First-principles data

HISS predicts that the MnPdNiGa(100) surface [I-4m2] (7.6 Å film) has a work function of 4.42 eV.
PET-OMat-S (machine-learned potential) predicts that the copper metavanadate(110) surface [P-1] (6.4 Å film) has a surface energy of 0.41 J/m².
HSE06 hybrid DFT predicts that the (100) surface of Zr4NiGa [I422] (13.3 Å film) has a work function of 3.05 eV.
DFT (PBEsol) gives a Pb-on-Ga substitution (PbGa) in Cu2Ga2S3Te [C2] (1 in 8) a substitution energy of 1.53 eV.
r2SCAN+D3(BJ)-ATM predicts that RhPdAs [P4/nmm] has a formation energy of -0.51 eV per atom.
optB86b-vdW predicts that the BaPd2Sb2(100) surface [P4/nmm] (9.4 Å film) (remark: doubtful: it includes the strain energy of another functional's geometry) has a surface energy of 0.84 J/m².
r2SCAN meta-GGA gives a neutral Mg vacancy (VMg) in MgZr2Pt2 [P4/mbm] (30-atom cell) a mean outward shift of the defect site's first shell of neighbours of 0.045 Å and a largest shift of a host atom of 0.093 Å.
r2SCAN meta-GGA gives a Mo-on-Ti substitution (MoTi) in TiCoNiGa [F-43m] (1 in 8) a substitution energy of 1.90 eV.
HSEsol+SOC predicts that the (11-20) surface of RbMgIrCl6 [P312] (6.3 Å film) has an electron affinity of 4.86 eV.
r2SCAN+SOC predicts that a neutral Ru vacancy in RuCu2Al3 [P4/mmm] (24-atom cell, from the pure elements) has a formation energy of 2.26 eV.
HSE06 hybrid DFT predicts that an Ag-on-Ca substitution (AgCa) in monoclinic double perovskite Sr2CaMoO6 (1 in 4) has a theoretical gap between filled and empty levels of 1.263 eV, a net spin moment of the cell of 1 μB and a largest spin moment on one atom of 0.500 μB.
PBEsol+D3(BJ) gives CrB-type YGe [Cmcm] a volume of 21.3 Å³ per atom.
HSE06 hybrid DFT gives the Rh2Pt(0001) surface [P-3m1] (6.6 Å film) a work function of 5.06 eV.
DFT (PBEsol) predicts that the lanthanum diantimonide(010) surface [P2_1/c] (14.5 Å film) has a work function of 3.71 eV.
TM predicts that Sc5Si2As [Fmmm] has a density of states within about 0.4 eV of the Fermi level of 1.158 states/eV per atom.
LDA+SOC predicts that TiSn2S6 [P-31m] (remark: doubtful: the average over energy may be far from the value at the Fermi level itself, and can even change the other way) has a density of states within about 0.4 eV of the Fermi level of 0.280 states/eV per atom.
AM05 gives the CaRuP(101) surface [P4/nmm] (10.4 Å film) (remark: doubtful: it includes the strain energy of another functional's geometry) a surface energy of 1.31 J/m².
r2SCAN meta-GGA gives Cs2Ca2H2ClF3 [Fmmm] a mean electron effective mass of 0.62 electron masses.
SCAN+rVV10 gives the RuPtNi2Al4(110) surface [P4mm] (10.6 Å film) (remark: doubtful: it includes the strain energy of another functional's geometry) a surface energy of 2.06 J/m².
MS0 gives a neutral Tl vacancy (VTl) in RbTlClBr [P4/mmm] (32-atom cell) a theoretical widest gap near the Fermi level of 3.346 eV and a theoretical gap between filled and empty levels of 0.000 eV.
Measurements on Cu2ZnSiS4 (Pmn21) find a band gap of 3.04 eV (orthorhombic, wurtzite-derived). evGW0@r2SCAN predicts that copper zinc silicon sulfide [Pmn2_1] has a theoretical widest gap near the Fermi level of 2.339 eV and a theoretical gap between filled and empty levels of 2.339 eV.
WC gives the Sr3In4Ge2(010) surface [C2/m] (6.9 Å film) (remark: doubtful: it includes the strain energy of another functional's geometry) a surface energy of 0.81 J/m².
HSE06 hybrid DFT gives NaLiMnI4 [I-4] an elastic Debye temperature of 83.88 K.
r2SCAN meta-GGA predicts that a (100)-cut slab of HfTi2O (about 9 Å thick (on the ordered crystal's own axes), with Mo for the outermost Ti) has a work function of 3.95 eV.